MgY2Sc in P4/mmm, (110) surface, 12.4 Å film / r²SCAN / ⟨d_NN⟩ 3.236 angstrom / film thickness (nucleus to nucleus) 10.19 angstrom / minimum atomic pair distance r_min 3.171 angstrom
Co8Cu in I4/mmm, (001) surface, 7.0 Å film / r²SCAN / ⟨d_NN⟩ 2.434 angstrom / film thickness (nucleus to nucleus) 5.391 angstrom / minimum atomic pair distance r_min 2.423 angstrom
MnSbTi in No. 129, (100) surface plane, slab thickness = 4.1 Å / GGA-PBEsol / ⟨d_NN⟩ 2.234 angstrom / film thickness (nucleus to nucleus) 2.578 angstrom / minimum atomic pair distance r_min 2.067 angstrom
CClGd₂ in No. 166, (112̄0) surface plane, slab thickness = 5.5 Å / GGA-PBEsol / ⟨d_NN⟩ 2.466 angstrom / film thickness (nucleus to nucleus) 3.789 angstrom / minimum atomic pair distance r_min 2.292 angstrom